Calculations on rhombohedral Ca-La-Ni-Pt compound CaLa2Ni2Pt7 [R-3m, rhombohedral] with r2SCAN meta-GGA yield a mean Bader atomic volume of calcium of 13.4 Å^3, a mean Bader atomic volume of lanthanum of 19.6 Å^3, a mean Bader atomic volume of nickel of 12.5 Å^3 and a mean Bader atomic volume of platinum of 20.2 Å^3.

Calculations on tetragonal Sr-Rh-Ag-Bi compound Sr2Rh3AgBi4 [P-4m2, tetragonal] with r2SCAN+rVV10 yield a mean Bader atomic volume of strontium of 20.2 Å^3, a mean Bader atomic volume of rhodium of 23.9 Å^3, a mean Bader atomic volume of silver of 22.1 Å^3 and a mean Bader atomic volume of bismuth of 28.0 Å^3.

Calculations on Cs2BaPu3O12 [P-1] with r2SCAN+U yield a mean Bader atomic volume of cesium of 36.9 Å^3, a mean Bader atomic volume of barium of 23.7 Å^3, a mean Bader atomic volume of plutonium of 13.6 Å^3 and a mean Bader atomic volume of oxygen of 15.6 Å^3.

Calculations on Ag2CuPO4 [P1] with r2SCAN meta-GGA yield a mean Bader atomic volume of silver of 18.2 Å^3, a mean Bader atomic volume of copper of 11.1 Å^3, a mean Bader atomic volume of phosphorus of 2.8 Å^3 and a mean Bader atomic volume of oxygen of 12.9 Å^3.